We ran DFT-HSE06 on gold on the palladium site (site 1 of 3) in Sr2Pd4ZnP3 (space group C222, No. 21) (1 of 12 replaced) and found that its density of states within about 0.4 eV of the Fermi level is 0.343 states/eV per atom.
We ran DFT-PBEsol on Ge substituting for Nb in δ′-NbN (space group P63/mmc) (1 in 18) and found that its density of states within about 0.4 eV of the Fermi level is 0.263 states/eV per atom.
We ran r2SCAN+rVV10 on TaVCr2W2Mo2 (space group P-4m2, No. 115) and found that its density of states within about 0.4 eV of the Fermi level is 0.519 states/eV per atom.
We ran DFT-r2SCAN on In substituting for Al in WFe2Al (space group P4/mmm) (1 in 8) (remark: doubtful: the cells may be in different spin or electronic states, so their differences needn't come from the stated change) and found that its density of states within about 0.4 eV of the Fermi level is 0.703 states/eV per atom.
We ran AM05 on AlB2-type molybdenum diboride and found that its density of states within about 0.4 eV of the Fermi level is 0.497 states/eV per atom.
When GeSi2C2Sn (space group Pmm2) is calculated with SCAN, the density of states within about 0.4 eV of the Fermi level is 0.153 states/eV per atom.
We ran rMS-RPBEl on MnAu4Ag (space group P4/mmm, No. 123) (remark: not the ground state) and found that its density of states within about 0.4 eV of the Fermi level is 0.322 states/eV per atom, its spin polarisation near the Fermi level is -14.16 % and its largest spin moment on one atom is 4.154 μB.
We ran DFT-r2SCAN on molybdenum on the copper site (site 1 of 2) in Cu3SbSe4 (space group I-42m, No. 121) (doped with 6.67% molybdenum) and found that its density of states within about 0.4 eV of the Fermi level is 0.378 states/eV per atom.
We ran DFT-PBEsol on Ba2RuFeO6 (space group Fm-3m, No. 225) (remark: not the ground state; doubtful) and found that its density of states within about 0.4 eV of the Fermi level is 0.561 states/eV per atom and its spin polarisation near the Fermi level is 43.35 %.
When Pb substituting for Ag (6-fold site) in BaAg2Bi2 (space group P-1) (1 in 12) is calculated with DFT-PBEsol, the density of states within about 0.4 eV of the Fermi level is 0.327 states/eV per atom.
We ran DFT-HSE06 on a neutral hafnium vacancy defect in HfFe4Al (space group F-43m, No. 216) (24-atom supercell) and found that its density of states within about 0.4 eV of the Fermi level is 0.492 states/eV per atom, its spin polarisation near the Fermi level is -31.59 %, its net spin moment of the cell is 38.71 μB and its largest spin moment on one atom is 2.787 μB.
We ran DFT-HSE06 on a neutral zinc antisite on the nickel site in SrCaNiZn (space group R3m, No. 160) (28-atom supercell) and found that its density of states within about 0.4 eV of the Fermi level is 0.561 states/eV per atom.